Compound & Case & Functional & Remark & Result \\
\hline
wurtzite-type Al0.75Sc0.25N with gallium substituted on 16.7% of the cation sites & (0001) epitaxial film, biaxial strain of 0%, alloy modelled by one Al28Sc12Ga8N48 SQS, spatially uniform P reversal passing through hexagonal BN-like layers & r2SCAN+rVV10 & - & half of the polarisation reversal 2P_s along the c-axis 119.2 μC/cm²; average anion displacement during polarization switching, measured against the cations 1.130 Å; effective charge per anion over the polarization reversal path -3.00 e \\
hydrolytic cleavage of the Ge–O bond in a GeF3-OSiH3 cluster representing the oxide of SiGe in water & extra explicit H2O: 3, medium: pure water, mechanism: associative & ωB97M-V/C-PCM//B3LYP-D4 & this method missed its lab check & G(reactant complex) − G(separated reactants) at 25 °C 33.6 kJ/mol; ΔG(INT1, adduct) at 25 °C relative to separated reactants -28.2 kJ/mol; free energy of the second transition state (formation of the Ge–O bond) relative to the isolated reactants at 25 °C -22.5 kJ/mol; Gibbs free energy change from the separated reactants to the second intermediate, an adduct, at 25 °C -46.6 kJ/mol; Gibbs energy ΔG of transition state 3 (involving 2 hydrogen transfers) at 25 °C referenced to the reactants at infinite separation -16.6 kJ/mol; free energy of adduct intermediate IM3 with respect to the isolated reactants at 25 °C -28.9 kJ/mol \\
regular Zn–O bond near the interface between amorphous InGaZn4O7 and amorphous HfO2 on top of it & 0.2 Å into the amorphous HfO2 from interface 1, total charge 0, reaction: Zn-O + H2 → Zn-H + H-O & RPBE & one path at one site in one model; an end point may not be fully relaxed; not checked against measurements & activation energy for the reverse reaction, E_a,r 1.00 eV \\
SiCl2N(CH3)2* dissociation to SiClN(CH3)2* + Cl* on the NiSi(111) surface exposing both Ni and Si & - & optB88-vdW//rev-vdW-DF2 & not checked against measurements; the surface itself rearranges & ΔE_rxn (species adsorbed separately) -0.40 eV \\
antipolar orthorhombic (Pbca) Hf0.5Zr0.5O2 with Y on 3.12% of the cation sites and Ta on 3.12% of the cation sites & stress-free, one quasi-random Hf15Zr15YTaO64 cell & DFT-LDA & not checked against measurements & shortest axis of the pseudocubic unit cell 4.972 Å; intermediate-length cell edge in the pseudocubic setting 5.021 Å; longest pseudocubic axis 5.195 Å \\
bare TiN (100) substrate & Si atom (bonded to 2 N and 2 C) of intact adsorbed SiMe2(NMe2)2, adsorption density 0.86 nm⁻² & RPBE ΔSCF on r2SCAN+rVV10 geometries & its lab check passed, but had no case like this; the hole is probably overscreened in this small cell & BE(Si 2p3/2) relative to the Fermi edge with single-line experimental calibration 102.96 eV \\
zincblende aluminum phosphide & C on the Al site (CAl), in the q = +1 charge state & r2SCAN meta-GGA & - & C self-force constant (same in all directions) 12.5 eV/Å² \\
HfO2:Sc,Nb (12.5 and 12.5 cat%, respectively) in the monoclinic P21/c phase & cell and ions relaxed to zero stress, single Hf24Sc4Nb4O64 SQS cell & r2SCAN+rVV10 & - & average clamped static dielectric constant 19.0; minimum principal value of the static relative permittivity tensor at fixed strain 15.3; intermediate principal static dielectric constant at constant strain 20.0; maximum principal static dielectric constant, strain-clamped 21.8 \\
amorphous InGaZnO4 of low density (5.53 g/cm³) & O atom (bonded to 1 In, 1 Ga and 2 Zn; 3.05 Å from the defect) at interstitial H (charge +1; as a hydroxyl; nearest metals Ga at 2.5 Å, In at 2.7 Å, In at 2.7 Å, In at 2.8 Å and Zn at 3.1 Å) & r2SCAN meta-GGA & not checked against measurements; a learned potential made the glass; without the cell's charged background, about 0.2 eV higher per unit of positive charge; with the core hole its sign may differ & O 1s XPS binding energy shift (initial-state approximation) referenced to the mean of all O sites in the defect-free film 0.61 eV; initial-state O 1s core-level shift (CLS) from the same atom's binding energy in the pristine structure 0.12 eV \\
(2×1) phase of H-covered Si(001) & reaction BCl3(g) + H* → BCl2* + HCl(g) (exchange with a surface group; the two bonds swap partners) at a surface Si atom, 2.36 nm² surface cell & transition-state theory on HSE06-D3(BJ)//r2SCAN+rVV10 & not checked against measurements & log k (base 10, s⁻¹) referenced to the adsorbed state, T = 800 °C 5.8; log k (base 10, s⁻¹) referenced to the adsorbed state, T = 1000 °C 6.8 \\
zinc oxide & N at an interstitial site (N_i), total spin moment of 1 μB in the +2 charge state and 2 μB in the +1 charge state, with a metastable structure in the +2 charge state & HSE06 hybrid DFT & one charge is never the lowest (negative U); from an extrapolated curve; such values missed their lab check & lattice relaxation energy in charge state +2, starting from the relaxed structure of charge state +1 1.08 eV; Huang-Rhys parameter for charge state +2, from the relaxed geometry of charge state +1 40 \\
gas-phase reaction ZrF4 → ZrF3 + F & - & a collision-limit estimate on r2SCAN-D4//PBE0-D3(BJ) with Lindemann falloff & not checked against measurements & log10 of the upper limit to the rate constant in s⁻¹ at 300 °C in 100 Pa of N2 -41.8 \\